Calculated properties

At the LDA level, wz-AlN containing Mg and Hf at overall cation-site fractions of 25% and 25%, with the dopants arranged in unbroken columns along [0001] (stress-free, Al24Mg12Hf12N48 cell, lowest unconstrained path found for polarization reversal in 48 formula units) (remark: not checked against measurements) shows a ferroelectric switching energy barrier of 21.5 meV per formula unit. At the r2SCAN+rVV10 level, Y-doped polar orthorhombic HfO2 (Pca2₁) with Y on 12.5% of cation sites and charge-compensating vacancies on 3.12% of O sites ((001) film at -2% biaxial strain, one quasi-random Hf28Y4O62 cell, lowest unconstrained path found for polarization reversal in 32 formula units) (remark: not checked against measurements) shows a ferroelectric switching energy barrier of 38.4 meV per formula unit. At the HSE06 on r2SCAN+rVV10 geometries level, wurtzite AlN with Sr on 8.33% of the cation sites and Ge on 8.33% of the cation sites (stress-free, one quasi-random Al40Sr4Ge4N48 cell, uniform polarization reversal through the layered hexagonal structure) (remark: not checked against measurements) shows a ferroelectric switching energy barrier of 319.1 meV per formula unit. At the r2SCAN level, polar orthorhombic (Pca21) Hf0.5Zr0.5O2 with Ba on 3.12% of the cation sites and Ta on 6.25% of the cation sites (stress-free, one quasi-random Zr15Hf14Ta2BaO64 cell, uniform polarization reversal with oxygen crossing the cation planes, through Pbcm) (remark: not checked against measurements) shows a ferroelectric switching energy barrier of 140.9 meV per formula unit, an energy of the polarization-reversed state with respect to the starting state, for a fixed dopant arrangement of -1.7 meV per formula unit and a switched charge density along c divided by two (Ps) of 68.2 μC cm⁻². At the HSE06 on r2SCAN+rVV10 geometries level, Ca-doped polar orthorhombic ZrO2 (Pca2₁) with Ca on 6.25% of cation sites and charge-compensating vacancies on 3.12% of O sites ((001) film at +2% biaxial strain, one quasi-random Zr30Ca2O62 cell, uniform polarization reversal with the polar and spacer layers swapping roles) (remark: not checked against measurements; the polar phase is strongly distorted) shows a ferroelectric switching energy barrier of 17.6 meV per formula unit. According to LDA, wurtzite AlN with 8.33% Mg and 8.33% Ge on the cation sublattice (stress-free, one quasi-random Al40Mg4Ge4N48 cell, uniform polarization reversal through the layered hexagonal structure) (remark: not checked against measurements) has a ferroelectric switching energy barrier of 195.4 meV per formula unit, an energy of the polarization-reversed state with respect to the starting state, for a fixed dopant arrangement of 2.2 meV per formula unit and a switched charge density along c divided by two (Ps) of 135.1 μC cm⁻². According to r2SCAN+rVV10, polar orthorhombic (Pca21) ZrO2 with La on 3.12% of the cation sites and V on 3.12% of the cation sites (stress-free, one quasi-random Zr30LaVO64 cell, uniform polarization reversal with oxygen crossing the cation planes, through Pbcm) (remark: not checked against measurements) has a ferroelectric switching energy barrier of 120.6 meV per formula unit, an energy of the polarization-reversed state with respect to the starting state, for a fixed dopant arrangement of -1.1 meV per formula unit and a switched charge density along c divided by two (Ps) of 71.7 μC cm⁻². At the r2SCAN+rVV10 level, wurtzite-type AlN with yttrium substituted on 8.33% of the cation sites ((0001) film at -2% biaxial strain, one quasi-random Al44Y4N48 cell, lowest unconstrained path found for polarization reversal in 48 formula units) (remark: not checked against measurements) shows a ferroelectric switching energy barrier of 73.2 meV per formula unit. At the LDA level, the polar Pca2₁ phase of Hf0.5Zr0.5O2 with 12.5 cat.% Ce ((001) film at +2% biaxial strain, one quasi-random Hf14Zr14Ce4O64 cell, uniform polarization reversal with oxygen crossing the cation planes, through Pbcm) (remark: not checked against measurements) shows a ferroelectric switching energy barrier of 142.7 meV per formula unit, an energy of the polarization-reversed state with respect to the starting state, for a fixed dopant arrangement of 0.0 meV per formula unit and a switched charge density along c divided by two (Ps) of 71.9 μC cm⁻². According to HSE06 on r2SCAN+rVV10 geometries, wurtzite AlN with Ca on 8.33% of the cation sites and Ti on 8.33% of the cation sites ((0001) film at +3% biaxial strain, one quasi-random Al40Ca4Ti4N48 cell, uniform polarization reversal through the layered hexagonal structure) (remark: not checked against measurements) has a ferroelectric switching energy barrier of 173.3 meV per formula unit. At the LDA level, polar orthorhombic (Pca21) Hf0.75Zr0.25O2 with Si on 6.25% of the cation sites (stress-free, one quasi-random Hf23Zr7Si2O64 cell, uniform polarization reversal with oxygen crossing the cation planes, through Pbcm) (remark: not checked against measurements) shows a ferroelectric switching energy barrier of 186.2 meV per formula unit, an energy of the polarization-reversed state with respect to the starting state, for a fixed dopant arrangement of -0.4 meV per formula unit and a switched charge density along c divided by two (Ps) of 79.3 μC cm⁻². At the r2SCAN level, wurtzite GaN with 4.17% Be and 4.17% Ti on the cation sublattice (stress-free, one quasi-random Ga44Be2Ti2N48 cell, lowest unconstrained path found for polarization reversal in 48 formula units) (remark: not checked against measurements) shows a ferroelectric switching energy barrier of 108.1 meV per formula unit. At the HSE06 on r2SCAN+rVV10 geometries level, wurtzite ZnO with 16.7% Li and 16.7% Al on the cation sublattice (stress-free, one quasi-random Zn32Li8Al8O48 cell, lowest unconstrained path found for polarization reversal in 48 formula units) (remark: not checked against measurements) shows a ferroelectric switching energy barrier of 38.3 meV per formula unit. According to r2SCAN+rVV10, Be-doped polar orthorhombic ZrO2 (Pca2₁) with Be on 3.12% of cation sites and charge-compensating vacancies on 1.56% of O sites ((001) film at +2% biaxial strain, one quasi-random Zr31BeO63 cell, uniform polarization reversal with the polar and spacer layers swapping roles) (remark: not checked against measurements; the path passes a structure below both polar states) has a ferroelectric switching energy barrier of 20.3 meV per formula unit. At the LDA level, polar o-ZrO2 co-doped on the cation sublattice with La (6.25%) and Ta (6.25%) ((001) film at +2% biaxial strain, one quasi-random Zr28La2Ta2O64 cell, uniform polarization reversal with oxygen crossing the cation planes, through Pbcm) (remark: not checked against measurements) shows a ferroelectric switching energy barrier of 126.9 meV per formula unit, an energy of the polarization-reversed state with respect to the starting state, for a fixed dopant arrangement of -1.1 meV per formula unit and a switched charge density along c divided by two (Ps) of 69.1 μC cm⁻². At the HSE06 on r2SCAN+rVV10 geometries level, cation–anion codoped Pca2₁ ZrO2 (La on 6.25% of cation sites, H on 3.12% of anion sites) (stress-free, one quasi-random Zr30La2O62H2 cell, lowest unconstrained path found for polarization reversal in 32 formula units) (remark: not checked against measurements) shows a ferroelectric switching energy barrier of 47.1 meV per formula unit. According to HSE06 on r2SCAN+rVV10 geometries, Si/C co-substituted wurtzite Al0.67Sc0.33N (8.33% of cation sites Si, 8.33% of anion sites C) (stress-free, one quasi-random Al28Sc16Si4C4N44 cell, lowest unconstrained path found for polarization reversal in 48 formula units) (remark: not checked against measurements) has a ferroelectric switching energy barrier of 62.3 meV per formula unit. At the PBEsol level, Al-doped polar orthorhombic Hf0.5Zr0.5O2 (Pca2₁) with Al on 6.25% of cation sites and charge-compensating vacancies on 1.56% of O sites ((001) film at +1% biaxial strain, one quasi-random Hf15Zr15Al2O63 cell, uniform polarization reversal with oxygen crossing the cation planes, through Pbcm) (remark: not checked against measurements) shows a ferroelectric switching energy barrier of 153.6 meV per formula unit, an energy of the polarization-reversed state with respect to the starting state, for a fixed dopant arrangement of 10.1 meV per formula unit and a switched charge density along c divided by two (Ps) of 72.8 μC cm⁻². According to PBEsol, Pr-doped polar orthorhombic HfO2 (Pca2₁) with Pr on 6.25% of cation sites and charge-compensating vacancies on 1.56% of O sites (stress-free, one quasi-random Hf30Pr2O63 cell, uniform polarization reversal with the polar and spacer layers swapping roles) (remark: not checked against measurements; another path to the same state is lower) has a ferroelectric switching energy barrier of 83.1 meV per formula unit. At the HSE06 on r2SCAN+rVV10 geometries level, wurtzite BeO with Zn on 16.7% of the cation sites (stress-free, one quasi-random Be40Zn8O48 cell, uniform polarization reversal through the layered hexagonal structure) (remark: not checked against measurements) shows a ferroelectric switching energy barrier of 235.0 meV per formula unit. According to r2SCAN, polar orthorhombic (Pca21) HfO2 with Sr on 6.25% of the cation sites and compensating vacancies on 3.12% of the O sites ((111) film at 0% biaxial strain, one quasi-random Hf30Sr2O62 cell, uniform polarization reversal through the tetragonal structure) (remark: not checked against measurements; the tetragonal structure is distorted) has a ferroelectric switching energy barrier of 72.6 meV per formula unit, an energy of the polarization-reversed state with respect to the starting state, for a fixed dopant arrangement of 69.9 meV per formula unit and a switched charge density along c divided by two (Ps) of 40.1 μC cm⁻². According to PBEsol, polar o-ZrO2 co-doped on the cation sublattice with Zn (3.12%) and Mo (3.12%) (stress-free, one quasi-random Zr30ZnMoO64 cell, uniform polarization reversal through the tetragonal structure) (remark: not checked against measurements) has a ferroelectric switching energy barrier of 26.2 meV per formula unit, an energy of the polarization-reversed state with respect to the starting state, for a fixed dopant arrangement of -1.1 meV per formula unit and a switched charge density along c divided by two (Ps) of 53.2 μC cm⁻². According to PBEsol, Be-doped polar orthorhombic HfO2 (Pca2₁) with Be on 3.12% of cation sites and charge-compensating vacancies on 1.56% of O sites ((001) film at 0% biaxial strain, one quasi-random Hf31BeO63 cell, uniform polarization reversal with oxygen crossing the cation planes, through Pbcm) (remark: not checked against measurements) has a ferroelectric switching energy barrier of 170.3 meV per formula unit, an energy of the polarization-reversed state with respect to the starting state, for a fixed dopant arrangement of 13.6 meV per formula unit and a switched charge density along c divided by two (Ps) of 70.3 μC cm⁻². According to r2SCAN, the polar Pca2₁ phase of ZrO2 with 12.5 cat.% Ce ((111) film at 0% biaxial strain, one quasi-random Zr28Ce4O64 cell, uniform polarization reversal with the polar and spacer layers swapping roles) (remark: not checked against measurements) has a ferroelectric switching energy barrier of 24.5 meV per formula unit, an energy of the polarization-reversed state with respect to the starting state, for a fixed dopant arrangement of 5.0 meV per formula unit and a switched charge density along c divided by two (Ps) of 45.3 μC cm⁻². According to PBEsol, ZnO (wurtzite), La content 4.17% of cation sites, compensating cation vacancies 2.08% of cation sites (stress-free, one quasi-random Zn45La2O48 cell, uniform polarization reversal through the layered hexagonal structure) (remark: not checked against measurements) has a ferroelectric switching energy barrier of 126.3 meV per formula unit, an energy of the polarization-reversed state with respect to the starting state, for a fixed dopant arrangement of 0.0 meV per formula unit and a switched charge density along c divided by two (Ps) of 85.3 μC cm⁻². At the r2SCAN level, wurtzite AlN with 25% Zn and 8.33% Mo on the cation sublattice (stress-free, one quasi-random Al32Zn12Mo4N48 cell, uniform polarization reversal through the layered hexagonal structure) (remark: not checked against measurements; an electronic state is unsure; a structure has almost no gap, so the k-mesh may be too coarse; a structure wasn't relaxed in its final electronic state) shows a ferroelectric switching energy barrier of 209.6 meV per formula unit and an energy of the polarization-reversed state with respect to the starting state, for a fixed dopant arrangement of 20.8 meV per formula unit. At the r2SCAN+rVV10 level, wurtzite AlN with 8.33% Zn and 8.33% Hf on the cation sublattice ((0001) film at 0% biaxial strain, one quasi-random Al40Zn4Hf4N48 cell, uniform polarization reversal through the layered hexagonal structure) (remark: not checked against measurements) shows a ferroelectric switching energy barrier of 358.6 meV per formula unit, an energy of the polarization-reversed state with respect to the starting state, for a fixed dopant arrangement of 2.0 meV per formula unit and a switched charge density along c divided by two (Ps) of 125.7 μC cm⁻². According to r2SCAN, Sr-doped polar orthorhombic Hf0.5Zr0.5O2 (Pca2₁) with Sr on 3.12% of cation sites and charge-compensating vacancies on 1.56% of O sites ((001) film at 0% biaxial strain, one quasi-random Zr16Hf15SrO63 cell, uniform polarization reversal through the tetragonal structure) (remark: not checked against measurements) has a ferroelectric switching energy barrier of 57.5 meV per formula unit, an energy of the polarization-reversed state with respect to the starting state, for a fixed dopant arrangement of 27.7 meV per formula unit and a switched charge density along c divided by two (Ps) of 46.8 μC cm⁻². At the LDA level, polar o-ZrO2 co-doped on the cation sublattice with Al (3.12%) and V (3.12%) (stress-free, one quasi-random Zr30AlVO64 cell, uniform polarization reversal through the tetragonal structure) (remark: not checked against measurements) shows a ferroelectric switching energy barrier of 23.5 meV per formula unit, an energy of the polarization-reversed state with respect to the starting state, for a fixed dopant arrangement of 3.2 meV per formula unit and a switched charge density along c divided by two (Ps) of 50.6 μC cm⁻². At the HSE06 on r2SCAN+rVV10 geometries level, wurtzite AlN with 16.7% Ca and 16.7% Ti on the cation sublattice ((0001) film at +3% biaxial strain, one quasi-random Al32Ca8Ti8N48 cell, uniform polarization reversal through the layered hexagonal structure) (remark: not checked against measurements) shows a ferroelectric switching energy barrier of 165.4 meV per formula unit. According to HSE06 on r2SCAN+rVV10 geometries, Sc-doped polar orthorhombic HfO2 (Pca2₁) with Sc on 6.25% of cation sites and charge-compensating vacancies on 1.56% of O sites ((111) film at -3% biaxial strain, one quasi-random Hf30Sc2O63 cell, uniform polarization reversal through the tetragonal structure) (remark: not checked against measurements) has a ferroelectric switching energy barrier of 24.6 meV per formula unit. According to r2SCAN+rVV10, polar orthorhombic (Pca21) Hf0.5Zr0.5O2 with Y on 6.25% of the cation sites and H on 3.12% of the anion sites (stress-free, one quasi-random Hf15Zr15Y2O62H2 cell, uniform polarization reversal with the polar and spacer layers swapping roles) (remark: not checked against measurements; the band's highest image may be no saddle; another path to the same state is lower) has a ferroelectric switching energy barrier of 105.0 meV per formula unit.